First-principles data

Q: What does r2SCAN+rVV10 give for BBr$_4$K [Pmn2$_1$, no. 31]?
A: The minimum B–Br interatomic distance is 2.03 Å and the minimum K–Br interatomic distance is 3.19 Å.

Q: What does DFT-r2SCAN give for B$_2$In$_3$O$_{12}$Ta$_3$ [P$\bar{6}$2m, no. 189]?
A: The second-order elastic constant C$_{11}$ is 325 GPa, the second-order elastic constant C$_{12}$ is 139 GPa, the second-order elastic constant C$_{13}$ is 83.1 GPa, the second-order elastic constant C$_{33}$ is 312 GPa and the second-order elastic constant C$_{44}$ is 36.1 GPa.

Q: What does DFT-r2SCAN give for CoTaZn$_2$ [P4mm, no. 99]?
A: The minimum Co–Zn interatomic distance is 2.50 Å, the minimum Ta–Co interatomic distance is 2.63 Å and the Zn–Zn nearest-neighbor distance is 2.65 Å.

Q: What does DFT-r2SCAN give for AuGe$_2$PdSr [I$\bar{4}$m2, no. 119]?
A: The electric field gradient (EFG) V$_{zz}$ at strontium nuclei is -0.99 ×10²¹ V/m², the η of the EFG at Sr is 0.00, the magnitude of e²qQ/h at the Sr site is 7.28 MHz, the frequency of the uppermost Sr NQR line is 1.21 MHz, the electric field gradient (EFG) V$_{zz}$ at palladium nuclei is 2.20 ×10²¹ V/m² and the η of the EFG at Pd is 0.00.

Task: estimate the DFT-HSE06 result for Cl$_3$FrPb [P4/mbm, no. 127].
Answer: calculated E$_g$ 2.86 eV

Q: What does DFT-r2SCAN give for BiLaO$_3$ [Pnma, no. 62]?
A: The lanthanum 5d occupation number per atom is 1.1, the normalized first moment of the occupied La 5d projected density of states about the VBM is -3.04 eV, the lanthanum 4f occupation number per atom is 0.2, the normalized first moment of the occupied La 4f projected density of states about the VBM is -1.98 eV, the bismuth 6s occupation number per atom is 1.7 and the normalized first moment of the occupied Bi 6s projected density of states about the VBM is -8.38 eV.

Task: estimate the DFT-r2SCAN result for B$_6$Ni$_{12}$Sc [R$\bar{3}$m, no. 166].
Answer: Sc 3d partial density of states at the Fermi level per eV per Sc atom 0.59, Ni 3d partial density of states at the Fermi level per eV per Ni atom 0.51 and B 2p partial density of states at the Fermi level per eV per B atom 0.25

Q: What does DFT-HSE06 give for F$_5$SnV [Immm, no. 71]?
A: The calculated E$_g$ is 3.42 eV.

Q: What does r2SCAN+rVV10 shifted to the HSE06 gap give for BrCs$_2$N$_2$ [C2/m, no. 12]?
A: The energy at which direct absorption first reaches 10 per micrometre is 1.54 eV and the limiting efficiency of a 0.5-micrometre-thick solar cell based on the direct absorption spectrum is 21.2 %.

Task: estimate the DFT-r2SCAN result for BrGa$_3$Li$_4$O$_{12}$Si$_3$ sodalite.
Answer: splitting of the top two valence bands 0.00 eV

Q: What does DFT-r2SCAN give for Ba$_5$Cl$_2$O$_9$Ta$_2$ [P6$_3$/mmc, no. 194]?
A: The bulk modulus divided by modulus of rigidity is 2.57, the longitudinal wave speed c$_L$ is 3.92 km s⁻¹, the sound velocity v$_T$ (shear mode) is 1.98 km s⁻¹, the average sound velocity is 2.23 km s⁻¹, the Debye temperature T$_D$ is 239 K and the lower limit of lattice thermal conductivity is 0.57 W/m·K.

Q: What does DFT-r2SCAN give for AgLa$_3$Rh [Cmcm, no. 63]?
A: The real part of the dielectric function at 633 nm is -5.0 and the ε$_2$ at 633 nm is 17.

Task: estimate the DFT-r2SCAN result for Ir$_7$Zr [Fm$\bar{3}$m, no. 225].
Answer: Fermi-level density of states 0.60 per eV per atom

Q: What does DFT-r2SCAN give for MgAg4Ga2 [I4/mmm]?
A: The average atomic basin volume of magnesium from Bader analysis is 7.7 Å3, the average atomic basin volume of silver from Bader analysis is 21.4 Å3 and the average atomic basin volume of gallium from Bader analysis is 15.6 Å3.

Task: estimate the DFT-r2SCAN result for Ag$_2$Ba$_3$Mg$_4$ [C2/m, no. 12].
Answer: intraband plasma frequency 2.86 eV, square root of the mean-square Fermi velocity 3.36 ×10⁵ m/s, resistivity–mean free path product (ρλ) 22.8 ×10⁻¹⁶ Ω m², ħω_p,min 2.34 eV, Drude plasma energy (maximum over directions) 3.23 eV and ρ$_{0λ}$ along the best axis 18.7 ×10⁻¹⁶ Ω m²

Task: estimate the r2SCAN+rVV10 result for FrPtSb [P21/c].
Answer: E$_{form}$ -0.53 eV per atom